Computed values

compound	symmetry	functional	total energy with respect to the R3m structure [meV atom⁻¹]
SiC (carborundum)	No. 194	PET-MAD-S 1.6 (machine-learned potential)	887.4